Simulation summary

1. PbPa<sub>2</sub>O<sub>6</sub> (#162): DFT-r2SCAN calculated E<sub>gap</sub> 2.88 eV
2. yttrium monosilicide(311) slab (#225): r2SCAN+rVV10 surface formation energy 0.69 J/m2
3. Sr<sub>6</sub>SnO<sub>8</sub> (#225): DFT-r2SCAN heat of formation -2.79 eV/atom
4. BaSn3O4 (P-62c): DFT-r2SCAN modulus of elasticity in shear 23 GPa, Young's modulus E 58 GPa
5. Cu<sub>3</sub>Ge<sub>2</sub>Nb<sub>2</sub>O<sub>12</sub> (#1): r2SCAN+U heat of formation -1.86 eV/atom
6. SnGe4 (I41/a): the study of doping limits (r2SCAN, against HSE06's band edges) CBM energy minus n-type Fermi-level pinning energy -0.74 eV
7. Rh5Bi8 (C2/m), (312) surface: r2SCAN+rVV10 surface formation energy 0.84 J/m2
8. zirconium(IV) silicate (#141), start: r²SCAN: G₀W₀@r2SCAN minimum over k of E<sub>c</sub>(k) − E<sub>v</sub>(k) in r2SCAN-based G0W0 7.59 eV, offset of the smallest direct gap above the band gap in G0W0 starting from r2SCAN 0.28 eV